Sc3In2Se6 (space group #12), (010) face, 5.8 Å slab / DFT-r2SCAN / mean nearest-neighbor separation: 2.685 Å / vertical distance between the film's topmost and bottommost nuclei: 4.534 Å / shortest interatomic distance: 2.542 Å
Yb2AgAuIn4 (space group Amm2) / DFT-PBEsol / volume per atom: 22.7 Å³/atom